With DFT-r2SCAN, we obtain for the Ta-Rh compound TaRh [#51] a N(E) within ~0.4 eV of E_F of 0.783 states/eV per atom.
With DFT-HSE06, we obtain for ordered Ca4As2.5P0.5 [#82] a N(E) within ~0.4 eV of E_F of 0.552 states/eV per atom.
With optPBE-vdW, we obtain for the V-Pd-Ag compound V2PdAg [#12] a N(E) within ~0.4 eV of E_F of 1.198 states/eV per atom.
With MS-B86bl, we obtain for substitutional zinc on the aluminum site in iron aluminum silicide (Fe4AlSi3) [#123] (1 out of 4) a N(E) within ~0.4 eV of E_F of 0.449 states/eV per atom.
Calculations on CaCu9Cd2 [P4/mbm] with HISS yield a N(E) within ~0.4 eV of E_F of 0.262 states/eV per atom.
With DFT (LDA), we obtain for substitutional silicon on the indium site (4-fold site) in indium oxide (In3O4) [#141] (1 out of 12) a N(E) within ~0.4 eV of E_F of 0.151 states/eV per atom.
With DFT-r2SCAN, we obtain for Cu4BiP10 [R3m] a N(E) within ~0.4 eV of E_F of 0.150 states/eV per atom.
With DFT-r2SCAN, we obtain for a neutral vacant tantalum site in hafnium tantalum molybdenum silicide (Hf2TaMoSi2) [#26] (24-atom host supercell) a N(E) within ~0.4 eV of E_F of 0.388 states/eV per atom.
With AM05, we obtain for MgCu2SnSe4 [P-42m] (remark: doubtful: the average over energy may be far from the value at the Fermi level itself, and can even change the other way) a N(E) within ~0.4 eV of E_F of 0.249 states/eV per atom.
Calculations on Y9ZnGa2 [Cmmm] with DFT-PBEsol yield a N(E) within ~0.4 eV of E_F of 1.186 states/eV per atom, a Hill shear modulus of 27.62 GPa, a VRH-averaged elastic modulus E of 69.80 GPa, a frequency of the highest optical mode at Γ in the computed cell of 170.1 1/cm, an E_mix (ref. Y3Zn and Y3Ga, both P4/mmm) of -1.443 meV atom⁻¹ and an isotropic Poisson ratio (VRH) of 0.264.
Calculations on Co substituting for Ru (next to 1 In, 7 Nb and 6 Ru) in Nb3Ru4In [R-3m] (1 in 16) with DFT-HSE06 yield a N(E) within ~0.4 eV of E_F of 0.399 states/eV per atom.
Calculations on Zr8Cu2GaPd [P422] with SG4 yield a N(E) within ~0.4 eV of E_F of 1.214 states/eV per atom and an E_mix (ref. Zr4CuGa and Zr4CuPd, both I422) of 16.06 meV atom⁻¹.
With DFT-r2SCAN, we obtain for substitutional iron on the vanadium site (site 1 of 2) in vanadium molybdenum silicide (V5MoSi2) [#115] (1 out of 20) a N(E) within ~0.4 eV of E_F of 0.876 states/eV per atom.
With optPBE-vdW, we obtain for substitutional arsenic on the tin site (8-fold site) in yttrium scandium tin oxide (Y2Sc4Sn3O2) [#139] (1 out of 9) a N(E) within ~0.4 eV of E_F of 0.558 states/eV per atom.
Calculations on Hf15B3C2N10 [#12] (close dopant pair) with HSE12s yield a N(E) within ~0.4 eV of E_F of 0.182 states/eV per atom.
Calculations on a neutral vacant antimony site (next to 2 Al, 2 Ga and 4 Sb) in AlGa3N2Sb2 [#1] (32-atom host supercell) with HISS yield a N(E) within ~0.4 eV of E_F of 0.127 states/eV per atom.